[rev-vdW-DF2] MoF5 adsorbed on B-precovered Mo(110) with 23.2 B atoms per nm², lateral cell area: 1.12 nm² (remark: this method missed its lab check on clean surfaces; a ligand has nearly left the adsorbed molecule; an adsorbed state may be short-lived; it may split as it lands): adsorption energy difference from the bare surface (positive if weaker) = 1.82 eV
[rev-vdW-DF2] Ru(tmm)(CO)3 adsorbed on Ru(0001) precovered with 7.5 NH per nm², 1.59 nm² cell, tmm: trimethylenemethane (remark: this method missed its lab check on clean surfaces; an adsorbed state may be short-lived): adsorption energy difference from the bare surface (positive if weaker) = 0.75 eV